rev-vdW-DF2 run on Mo(NH)Br3* → Mo(NH)Br2* + Br* on the Mo/N-terminated β-Mo2N(001) surface (remark: the program warned about an electronic state) finished: Mo-Br distance in the transition state (breaking bond) = 3.38 Å, magnitude of the transition state's imaginary frequency (rigid slab) = 47 cm-1, net Bader charge on the adsorbate in the transition state = -1.27 e, zero-point correction to the forward barrier = -0.01 eV